First-principles data

The reaction Si-H + HF → Si-F + H2 of one molecule with one Si-H bond in silicon-rich a-SiN:H ([H] = 13 at.%, cell composition Si$_{52}$N$_{56}$H$_{16}$) (at one 1.49 Å bond picked for a low transition state, with the attacked Si bonded to 1 H, 2 N and 1 Si, and the leaving H to 1 Si) was studied in PBE0-D3(BJ) on r²SCAN+rVV10 geometries (remark: not checked against measurements; the glass is a bond-switching model), where its energy of the unreacted molecule adjacent to the bond vs. the isolated molecule and guest-free glass equals -0.56 eV. HCO adspecies on the Si-terminated (011) surface of IrSi (cell axes b < a < c) was studied in rev-vdW-DF2, where its shortest C–Ir bond length between adsorbate and surface equals 1.95 angstrom, its shortest C–Si bond length between adsorbate and surface equals 2.37 angstrom, its shortest O–Si bond length between adsorbate and surface equals 1.81 angstrom, its d(C–H) in the adsorbate equals 1.10 angstrom and its d(C–O) in the adsorbate equals 1.30 angstrom. the protolytic cleavage of a ligand from MoF$_{6}$ by CH$_{3}$CH(CH$_{3}$)OH yielding Mo(CH$_{3}$CH(CH$_{3}$)O)F$_{5}$ and HF in the gas phase was studied in PW6B95-D3(BJ)//ωB97X-D3(BJ) (remark: the same calculation in ωB97M-V missed its lab check on activation energies), where its enthalpic barrier at 298 K from infinitely separated reactants along the singlet reaction path equals 34.4 kJ mol⁻¹. the dissociation of adsorbed CH$_{3}$N(CH$_{2}$)CH$_{2}$CH$_{2}$N(CH$_{3}$)CH$_{3}$ into adsorbed CH$_{3}$N(CH)CH$_{2}$CH$_{2}$N(CH$_{3}$)CH$_{3}$ and H on the Al/Ni-terminated NiAl(110) surface was studied in RPBE//rev-vdW-DF2 (remark: not checked against measurements), where its reaction energy with each species adsorbed separately equals 0.36 eV. Within ωB97M-V//r²SCAN+rVV10 with a CCSD(T) cluster correction, the reaction AsH3(g) + Cl* → AsH2* + HCl(g) (exchange with a surface group; the two bonds swap partners) at a surface Ge atom next to Ge on Cl-covered Si(001)-2×1 (2.36 nm² cell) (remark: not checked against measurements) is found to have a ΔE‡ (from the adsorbed state) of 0.86 eV, an E$_{TS}$ − E(separated reactants) of 0.71 eV and a ΔE‡_rev (adsorbed products) of 0.68 eV. Within harmonic transition-state theory on optB88-vdW//rev-vdW-DF2, the reaction CNH* → NH* + C* on Si-terminated tetragonal WSi2(112) (remark: the same calculation in rev-vdW-DF2 missed its lab check on barriers; the surface itself rearranges; the barrier may be too low, as DFT didn't follow the whole path) is found to have a log10(k$_{f}$/s⁻¹) at 200 °C of 4.3, a log10(k$_{f}$/s⁻¹) at 300 °C of 5.9, a log10(k$_{f}$/s⁻¹) at 400 °C of 7.1 and a 300 °C reverse rate constant per site at unit coverages, log10(k/s⁻¹) of 1.9. W impurity at the (10$\bar{1}$3) symmetric tilt boundary with [1$\bar{2}$10] tilt axis in hexagonal close-packed Ru (one solute atom per 0.67 nm²) was studied in DFT-r2SCAN (remark: only its sign was checked against measurements; the host has moments that may be an artifact), where its effect of solute on work of separation, per solute atom, Rice-Wang (positive = cohesion-enhancing, negative = embrittling), ground-state solute site on either fracture surface equals 0.02 eV and its solute-induced change in work of separation, with the solute at its most stable site on either fracture surface equals 0.00 J/m². One impact of a neutral 4 eV Xe atom on clean (111)-oriented platinum surface (incident at 45° from the normal, on a line that passes 1.34 Å from Pt at the top and 1.03 Å from Pt at the top, slab at 0 K, at the moment of the greatest force on the projectile) was studied in PBEsol on r²SCAN geometries (remark: not checked against measurements; one trajectory, not a mean), where its potential energy V (zero for the slab at rest with the projectile far away) equals 1.18 eV. The reaction In* + 3 HCl(g) + NMe3(g) → In vacancy holding 3 H + InCl3(NMe3)(g) at a top In atom (originally bonded to 5 O) on clean In$_{2}$O$_{3}$(111) surface of the bixbyite phase (1.78 nm² cell) was studied in rev-vdW-DF2//r²SCAN+rVV10 (remark: not checked against measurements; the last uptake includes an O atom's return to its site), where its overall reaction energy per removed atom equals -2.72 eV. Co(CO)$_{3}$(NO) adsorbed on the Si-terminated CoSi$_{2}$(111) surface was studied in r²SCAN+rVV10//rev-vdW-DF2 (remark: the same calculation in rev-vdW-DF2 missed its lab check on binding energies), where its adsorption Gibbs free energy ΔG$_{ads}$(T, p) at T = 200 °C and p = 10 Pa, harmonic approximation equals 0.81 eV, its adsorption Gibbs free energy ΔG$_{ads}$(T, p) at T = 300 °C and p = 10 Pa, harmonic approximation equals 1.06 eV and its adsorption Gibbs free energy ΔG$_{ads}$(T, p) at T = 400 °C and p = 10 Pa, harmonic approximation equals 1.31 eV. Within ωB97M-V//ωB97X-D3(BJ), the gas-phase dissociation HfCl2(NEtMe)⁺ (rearranged) → HfCl2 + NEtMe⁺ (rearranged) (remark: not checked against measurements) is found to have an energy change on dissociation at 0 K of 2.70 eV. Within RPA@PBEsol//r²SCAN+rVV10, SiCl4 adsorbed on fluorinated monoclinic HfO2(001), with 7.6 bridging F per nm² (coverage 0.95 per nm², intact) (remark: not checked against measurements; one of several forms of this termination; the surface is metastable, as it has a lower form; at best metastable, as a reacted form is lower in r2SCAN+rVV10) is found to have an electronic adsorption energy ΔE$_{ads}$, exothermic negative of -0.41 eV.